Calculated properties

1. Pt3B [P2221]: HSE03 density of states N(E) averaged over approximately E_F ± 0.4 eV 0.368 states/eV per atom